Simulation summary

Task: estimate the PBEsol result for a (111)-oriented L12 Fe<sub>3</sub>Ge surface (4.1 Å film).
Answer: surface energy γ 1.89 J m-2

Q: What does PBE give for a (11-20)-oriented Zn<sub>2</sub>Cd<sub>2</sub>SeTe<sub>3</sub> surface in R3m, no. 160 (4.4 Å film)?
A: The surface energy γ is 0.17 J m-2.

Q: What does PBEsol give for a (110)-oriented MoTa surface in Pm-3m, no. 221 (9.0 Å film)?
A: The surface energy γ is 2.95 J m-2.

Q: What does r2SCAN give for a (11-20)-oriented SnCuAuAg surface in P3m1, no. 156 (8.4 Å film) (remark: doubtful: it includes the strain energy of another functional's geometry)?
A: The surface energy γ is 0.79 J m-2.

Task: estimate the rSCAN result for the (001) surface plane of naquite (FeSi) (11.1 Å film) (remark: doubtful: it includes the strain energy of another functional's geometry).
Answer: surface energy γ 2.65 J m-2

Q: What does RPBE give for a (11-20)-oriented Ga<sub>2</sub>O<sub>3</sub> surface in R-3, no. 148 (10.2 Å film) (remark: doubtful: it includes the strain energy of another functional's geometry)?
A: The surface energy γ is 0.88 J m-2.

Task: estimate the SevenNet-l3i5+D3(BJ) (machine-learned potential) result for a (11-20)-oriented ZnGeN<sub>2</sub> surface in R3m, no. 160 (6.4 Å film).
Answer: surface energy γ 1.53 J m-2

Q: What does PET-OMAD-S+D3(BJ) (machine-learned potential) give for a (11-20)-oriented PbCdSeTe surface in P3m1, no. 156 (9.2 Å film)?
A: The surface energy γ is 0.35 J m-2.

Task: estimate the PBEsol result for a (110)-oriented α-InCuSe<sub>2</sub> surface (6.1 Å film).
Answer: surface energy γ 0.39 J m-2

Task: estimate the EAM (force field) result for the (101) surface of PdPb2 in I4/mcm (4.4 Å film).
Answer: surface energy γ 0.64 J m-2

Task: estimate the r2SCAN result for a (010)-oriented AlCu<sub>2</sub>Ti<sub>3</sub> surface in Pmmn, no. 59 (16.7 Å film) (remark: doubtful: it includes the strain energy of another functional's geometry).
Answer: surface energy γ 2.17 J m-2

Task: estimate the MACE-MPA-0 (machine-learned potential) result for a (10-10)-oriented SiC surface in P6<sub>3</sub>/mmc, no. 194 (10.0 Å film).
Answer: surface energy γ 1.65 J m-2
Measurements on SiC (hexagonal, P63mc) find a mean surface energy of 3 J/m².

Task: estimate the SevenNet-l3i5 (machine-learned potential) result for the (10-10) surface of Ce2ZrO6 in P-3m1 (6.6 Å film).
Answer: surface energy γ 1.03 J m-2

Q: What does revPBE give for the (010) surface of HfW2TiO8 in Cmmm (10.3 Å film) (remark: doubtful: it includes the strain energy of another functional's geometry)?
A: The surface energy γ is 0.79 J m-2.

Q: What does Stillinger-Weber (force field) give for the (11-20) surface of Cd4S3Se in P3m1 (10.6 Å film)?
A: The surface energy γ is 0.87 J m-2.

Task: estimate the PET-OMat-S (machine-learned potential) result for a (100)-oriented AgLiSe surface in P2<sub>1</sub>, no. 4 (8.2 Å film).
Answer: surface energy γ 0.25 J m-2